Calculated properties

We ran r²SCAN on an In atom (with a share of the trapped electrons; neighbours O at 2.11, 2.21, 2.27 and 2.27 Å; nearest metal Ga at 2.58 Å; 4.55 Å from the defect) at interstitial H (charge -1; as a hydroxyl; nearest metals Zn at 2.4 Å, Ga at 2.5 Å, In at 2.5 Å, In at 3.0 Å and Ga at 3.2 Å) in amorphous phase of In-Ga-Zn-O with 2:2:1 cation stoichiometry (remark: a learned potential made the glass; it may ionize in a larger cell; metals trap two of the electrons, and in HSE06 such forms are almost never as stable as charge +1) and found that its gain of s electrons in the atom's sphere (relative to the same atom without the defect) is 0.16.
We ran r²SCAN on an In atom (with a share of the trapped electrons; neighbours O at 2.07, 2.09 and 2.26 Å; nearest metal Ga at 2.63 Å; 3.97 Å from the defect) at interstitial H (charge -1; as a hydroxyl; nearest metals Ga at 2.2 Å, Ga at 2.3 Å, Ga at 2.6 Å, Zn at 2.7 Å and Ga at 2.8 Å) in amorphous InGaZnO4 (cooled at 270 K/ps) (remark: a learned potential made the glass; metals trap two of the electrons, and in HSE06 such forms are almost never as stable as charge +1; includes a lasting rearrangement of the glass) and found that its gain of s electrons in the atom's sphere (relative to the same atom without the defect) is 0.17.